Formula, Symmetry, Theory, Remark, Highest zone-center phonon frequency [cm-1]
Mg2ScPd2 intermetallic, P-3m1, PET-OMAD-S (machine-learned potential), without LO-TO splitting, 272
Sr2Au3Ag, Cm, PBEsol, without LO-TO splitting, 144